Computed values

When a two-dimensional structure of BiSbSeTe₂ (space group R3m, rhombohedral) (2 layers) is calculated with PBE+D3(BJ) (remark: doubtful), the electron affinity is 4.21 eV.
We ran PBEsol on the PbSeSnTe (11-20) surface (space group R3m, rhombohedral) (4.5 Å film) and found that its electron affinity is 3.65 eV.
We ran PBE+D3(BJ) on a sheet of SnZnSe2 (space group R3m) (3 layers) (remark: doubtful) and found that its electron affinity is 4.00 eV.
When the Al₃As₂Sb (11-20) surface (space group P3m1, trigonal) (6.2 Å film) is calculated with HSE06, the electron affinity is 4.78 eV.
We ran PBE on the hexagonal BiNa₃ (0001) surface (space group P6₃/mmc, hexagonal) (9.6 Å film) and found that its electron affinity is 2.68 eV.
When the AgLaOS (100) surface (space group P4/nmm, tetragonal) (8.2 Å film) is calculated with PBEsol, the electron affinity is 2.50 eV.
When the CuPt-ordered AsGa₂P (11-20) surface (space group R3m, rhombohedral) (3.9 Å film) is calculated with PBE0@PBE, the electron affinity is 3.12 eV.
When a two-dimensional structure of Ga₂SeTe (space group P3m1, trigonal) (1 layer) is calculated with r2SCAN (remark: doubtful), the electron affinity is 4.02 eV.
When the AlAs₃Ga₂ (11-20) surface (space group P3m1, trigonal) (8.1 Å film) is calculated with MS2, the electron affinity is 4.03 eV.
We ran PBE on the Ge₃Si₂Sn (100) surface (space group I-4m2, tetragonal) (8.2 Å film, hydrogen-capped) and found that its electron affinity is 3.54 eV.
When the Br₂Cs₂I₄Sn (110) surface (space group Imm2, orthorhombic) (13.7 Å film) is calculated with PBE, the electron affinity is 5.06 eV.
When the Al₂GaNP₂ (11-20) surface (space group P3m1, trigonal) (7.3 Å film) is calculated with MS2, the electron affinity is 4.10 eV.
When a sheet of ZnTiO2Cl2 is calculated with PBEsol (remark: doubtful), the electron affinity is 5.38 eV.
We ran PW91 on the (010) surface of In3PAs2 (space group Imm2) (19.2 Å film) and found that its electron affinity is 4.24 eV.
We ran PBEsol on the diamond-cubic Ge (111) surface (16.6 Å film, hydrogen-capped) and found that its electron affinity is 4.24 eV.
When a sheet of HfZrS4 (space group P2/m) (2 layers) is calculated with r²SCAN+rVV10, the electron affinity is 5.33 eV.